DFT results

amorphous InGaZnO4, Zn atom (bonded to 5 O; to 4 O without the defect; 3.90 Å from the defect) at interstitial H (charge -1; as a hydroxyl; nearest metals Zn at 2.4 Å, Zn at 2.6 Å, In at 2.8 Å, In at 2.8 Å and In at 2.9 Å)
functional: r²SCAN
remark: such values missed their lab check; a learned potential made the glass; it may ionize in a larger cell; metals trap two of the electrons, and in HSE06 such forms are almost never as stable as charge +1
⁶⁷Zn quadrupolar coupling constant C_Q: -20.5 MHz
η (EFG): 0.33